We ran HSE06 + transition-state theory with r2SCAN prefactors on an interstitial O2 molecule in amorphous Ga-Zn oxide (Ga:Zn = 1:2) (mean over sites beside voids) (remark: a learned potential made the glass; not checked against measurements; it may sooner change its charge at most sites; a lower hop is often missed; one hop doesn't show how mobile it is) and found that its log10 of the lowest-barrier hop's rate per second (charge 0, O2 moves to another place, at 100 °C) is -9.0, its log10 of the lowest-barrier hop's rate per second (charge 0, O2 moves to another place, at 250 °C) is -3.0 and its log10 of the lowest-barrier hop's rate per second (charge 0, O2 moves to another place, at 400 °C) is 0.3.
We ran r2SCAN + transition-state theory on fluorine interstitial (F_i) in low-density amorphous InGaZnO4, density 5.53 g/cc (mean over sites) (remark: a learned potential made the glass; not checked against measurements; a lower hop is often missed; one hop doesn't show how mobile it is) and found that its log10 of the lowest-barrier hop's rate per second (charge -1, F moves to another place, at 100 °C) is -1.9, its log10 of the lowest-barrier hop's rate per second (charge -1, F moves to another place, at 250 °C) is 2.3 and its log10 of the lowest-barrier hop's rate per second (charge -1, F moves to another place, at 400 °C) is 4.7.